Simulation summary

| Crystal | Space group | System | Functional | Result |
|---|---|---|---|---|
| tetragonal TiRhAl$_{2}$ | I4/mmm | cell parameters taken from TiCoAl$_{2}$ | PBE | mean nearest-neighbor separation 2.629 Å; average Rh-site bond length (14 nearest neighbors) 2.803 Å |
| Ga$_{2}$Sb$_{2}$S$_{3}$Te$_{2}$Se | - | nanosheet | PBEsol | mean nearest-neighbor separation 2.486 Å; thickness t measured between outermost atomic centres 6.975 Å; lattice constant a 3.736 Å; lattice parameter b 14.82 Å; average Ga-site bond length (5 nearest neighbors) 2.622 Å |
| PtSe$_{2}$ | - | nanosheet, both in-plane lattice constants changed by +1.2% | PBE | mean nearest-neighbor separation 2.538 Å; thickness t measured between outermost atomic centres 2.567 Å; shortest bond length from Se to its first coordination sphere 2.538 Å; maximum first-shell bond length around selenium 2.538 Å |
| Cd2Zn3S3Te2 | R3m | +1% biaxial strain in the (11-20) plane, other dimensions held | PBEsol | mean nearest-neighbor separation 2.451 Å; shortest bond length from Cd to its first coordination sphere 2.512 Å; maximum first-shell bond length around cadmium 2.817 Å |